DFT results

Compound	Symmetry	Case	Theory	Remark	net spin magnetic moment per cell [μB]	Largest on-site spin moment [μB]
cubic LiSr4B3N6	Im-3m, #229	neutral point defect V_Sr, supercell of 28 atoms	TM	doubtful: the moment doesn't fit the electron count, so bands are partly filled on this k-mesh	1.778	0.124